Formula & Symmetry & Functional & Remark & Mixing enthalpy with respect to Pm$\bar{3}$m SrFeO$_{3}$ and Pm$\bar{3}$m SrAlO$_{3}$ [meV/atom] \\
\hline
Sr$_{2}$AlFeO$_{6}$ & Fm$\bar{3}$m, no. 225 & PBEsol & not the ground state; doubtful: the cell and its end members may not have kept one structure & -52.38 \\